When perovskite rubidium trifluoromanganate (Pm-3m, cubic) is calculated with GGA-PBEsol (remark: not the ground state), the density is 4.352 g/cm³, the mean distance to the nearest neighbour is 2.287 Å, the lattice constant a is 4.223 Å and the mean distance from Rb to its 12 nearest neighbours is 2.986 Å. Experimentally, it has a density of 4.3 g/cm³ (298 K, X-ray density) and a = 4.25 Å (cubic, X-ray diffraction).
When Mg2NbN3 (C2/c, monoclinic) is calculated with r²SCAN, the density is 4.158 g/cm³, the mean distance to the nearest neighbour is 2.006 Å, the lattice constant a is 9.471 Å, the lattice constant b is 6.145 Å, the lattice constant c is 5.696 Å and the β of the conventional cell is 117.8 °.
When YRhZn3Cd (R3m, rhombohedral) is calculated with GGA-PBEsol, the density is 8.454 g/cm³, the mean distance to the nearest neighbour is 2.684 Å, the lattice constant a is 5.093 Å, the lattice constant c is 13.13 Å, the mean distance from Zn to its 6 nearest neighbours is 2.576 Å and the mean distance from Cd to its 6 nearest neighbours is 2.636 Å.
We ran GGA-PBEsol on IrNi6Cu2Ag3 (Immm, orthorhombic) and found that its density is 11.09 g/cm³, its mean distance to the nearest neighbour is 2.556 Å, its lattice constant a is 3.699 Å, its lattice constant b is 7.249 Å, its lattice constant c is 11.11 Å and its mean distance from Cu to its 12 nearest neighbours is 2.601 Å.
We ran r²SCAN on Cu4Al3 (R3, rhombohedral) and found that its density is 6.214 g/cm³, its mean distance to the nearest neighbour is 2.555 Å, its lattice constant a is 6.962 Å, its lattice constant c is 6.400 Å and its mean distance from Cu to its 12 nearest neighbours is 2.623 Å. Measurements on Cu4Al3 (ζ) find a density of 5.6 g/cm³.
When Fe2Sc4SiGe3 (Cm, monoclinic) is calculated with r²SCAN, the density is 5.162 g/cm³, the mean distance to the nearest neighbour is 2.552 Å, the lattice constant a is 6.655 Å, the lattice constant b is 8.215 Å, the lattice constant c is 6.652 Å and the β of the conventional cell is 108.0 °.
We ran GGA-PBEsol on ZnAlGaSe4 (Imma, orthorhombic) and found that its density is 5.323 g/cm³, its mean distance to the nearest neighbour is 2.483 Å, its lattice constant a is 7.490 Å, its lattice constant b is 7.496 Å, its lattice constant c is 10.62 Å and its mean distance from Ga to its 6 nearest neighbours is 2.577 Å.
We ran GGA-PBEsol on RuCo4Si5 (Cmmm, orthorhombic) and found that its density is 7.287 g/cm³, its mean distance to the nearest neighbour is 2.375 Å, its lattice constant a is 3.896 Å, its lattice constant b is 19.30 Å, its lattice constant c is 2.892 Å and its mean distance from Si to its 8 nearest neighbours is 2.419 Å.
We ran r²SCAN on V2Ga3Si (Fdd2, orthorhombic) and found that its density is 5.792 g/cm³, its mean distance to the nearest neighbour is 2.537 Å, its lattice constant a is 5.130 Å, its lattice constant b is 17.02 Å, its lattice constant c is 8.911 Å and its mean distance from Ga to its 8 nearest neighbours is 2.703 Å.
We ran r²SCAN on SrZn4O5 (C2/m, monoclinic) and found that its density is 6.211 g/cm³, its mean distance to the nearest neighbour is 2.121 Å, its lattice constant a is 10.17 Å, its lattice constant b is 3.114 Å, its lattice constant c is 8.070 Å and its β of the conventional cell is 116.1 °.
When Zn3Cd5S8 (Pm, monoclinic) is calculated with HSE, the density is 4.519 g/cm³, the mean distance to the nearest neighbour is 2.428 Å, the lattice constant a is 7.026 Å, the lattice constant b is 4.021 Å, the lattice constant c is 13.42 Å and the β of the conventional cell is 100.4 °.
When ZrPt4Hg4 (I4/mmm, tetragonal) is calculated with r²SCAN, the density is 16.83 g/cm³, the mean distance to the nearest neighbour is 2.834 Å, the lattice constant a is 8.614 Å, the lattice constant c is 4.451 Å and the mean distance from Hg to its 12 nearest neighbours is 2.960 Å.
We ran r²SCAN on NiPdCuSn (F-43m, cubic) and found that its density is 10.07 g/cm³, its mean distance to the nearest neighbour is 2.650 Å, its mean distance from Ni to its 8 nearest neighbours is 2.650 Å and its mean distance from Pd to its 8 nearest neighbours is 2.650 Å.
When Co7Cu3 (Amm2, orthorhombic) is calculated with r²SCAN, the density is 9.136 g/cm³, the mean distance to the nearest neighbour is 2.456 Å, the lattice constant a is 4.047 Å, the lattice constant b is 2.481 Å, the lattice constant c is 21.84 Å and the mean distance from Cu to its 10 nearest neighbours is 2.500 Å.
We ran HSE on Rb3K3Cd6As5P (P31m, trigonal) and found that its density is 4.305 g/cm³, its mean distance to the nearest neighbour is 2.961 Å, its lattice constant a is 7.844 Å, its lattice constant c is 10.52 Å, its mean distance from P to its 3 nearest neighbours is 2.553 Å and its mean distance from As to its 3 nearest neighbours is 2.628 Å.
When Fe3Ir3Co8 (Cmmm, orthorhombic) is calculated with r²SCAN, the density is 12.06 g/cm³, the mean distance to the nearest neighbour is 2.488 Å, the lattice constant a is 3.622 Å, the lattice constant b is 25.55 Å, the lattice constant c is 3.619 Å and the mean distance from Ir to its 12 nearest neighbours is 2.615 Å.